formula & symmetry & theory & remark & E_f [eV per atom] \\
\hline
Ge6Se5 & C2/m & MACE-MPA-0 (machine-learned potential) & - & -0.1 \\
ZrVCu2Ge4 & P4mm & GGA-PBEsol & - & -0.4 \\
LaCoRhPt3 & Imma & r²SCAN & not the ground state & -0.6 \\
CoNi2Pb & P4/mmm & SevenNet-l3i5 (machine-learned potential) & - & 0.2 \\
SnGeSeTe & R3m & rVV10 & - & -0.3 \\
TlTaF8 & Amm2 & SCAN & doubtful: it includes the strain energy of another functional's geometry & -2.8 \\
SrOsF6 & R-3m & LDA & doubtful: it includes the strain energy of another functional's geometry & -2.7 \\
K2Hg2STeSe & Cm & r²SCAN & doubtful: it includes the strain energy of another functional's geometry & -0.8 \\
VAu & P4/mmm & LDA & not the ground state; doubtful & 0.0 \\
LaLuP2 & R-3m & MACE-MPA-0 (machine-learned potential) & - & -1.6 \\
RbLiPtF6 & P-31m & AM05 & - & -1.7 \\
Cu2HgSnSe4 & I-4 & r²SCAN & - & -0.3 \\
AgYF4 & P4/mmm & vdW-DF-C09 & doubtful: it includes the strain energy of another functional's geometry & -3.3 \\
ScCrFe2C & P4/mmm & PET-OMat-S (machine-learned potential) & - & -0.1 \\
In3Ga2Bi5 & P4/mmm & HSE & doubtful: it includes the strain energy of another functional's geometry & 0.1 \\
Co5Pd2 & C2/m & r²SCAN & doubtful: it includes the strain energy of another functional's geometry & 0.1 \\